Within rev-vdW-DF2, the reaction MoH2Cp2* → MoHCp2* + H* on Mo(110) precovered with 6.8 O per nm² (1.75 nm² cell) is found to have a Mo-H distance in the transition state (breaking bond) of 2.52 Å, a magnitude of the transition state's imaginary frequency (rigid slab) of 234 cm-1 and a net Bader charge on the adsorbate in the transition state of -1.11 e.

Within DD-r2SCAN, Ru on Al's site in alpha-Al2O3 (space group R-3c) (net spin 1 μB at charge 0 and 0 μB at charge -1) (remark: such values missed their lab check) is found to have a vertical emission energy if radiative (electron capture at charge 0) of 3.65 eV, a vertical photoionization energy (electron release from charge -1) of 5.92 eV, a vertical emission energy if radiative (hole capture at charge -1) of 4.23 eV and a vertical photoionization energy (hole release from charge 0) of 6.49 eV.